Computed values

## amorphous Zn75Sn16Ge9 oxide
r²SCAN+rVV10 results
remark: a learned potential made the glass
harmonic heat capacity at 100 K: 0.217 kJ/(kg K)
harmonic heat capacity at 150 K: 0.308 kJ/(kg K)
harmonic heat capacity at 200 K: 0.378 kJ/(kg K)
harmonic heat capacity at 250 K: 0.429 kJ/(kg K)
harmonic heat capacity at 300 K: 0.465 kJ/(kg K)
harmonic heat capacity at 400 K: 0.512 kJ/(kg K)

## amorphous Nb–Ti–Ta–O (19.4 at.% Nb, 6.2 at.% Ti, 3.8 at.% Ta and 70.5 at.% O)
r²SCAN with HSE06's shift results
remark: a learned potential made the glass
computed optical band gap (Tauc): 4.109 eV
index of refraction (n) for 633 nm light: 2.187

## amorphous Si–B–O (18.8 at.% Si, 17.4 at.% B and 63.8 at.% O)
r²SCAN+rVV10 results
remark: a learned potential made the glass; the cells have voids
harmonic heat capacity at 500 K: 1.07 kJ/(kg K)
harmonic heat capacity at 600 K: 1.15 kJ/(kg K)

## amorphous In29.1Sn5.8Ga3.9O61.2
r²SCAN+rVV10 results
remark: a learned potential made the glass; this method failed its lab check; its conductivities tend to be low
Allen–Feldman thermal conductivity κ_AF at T = 600 K: 0.915 W/m·K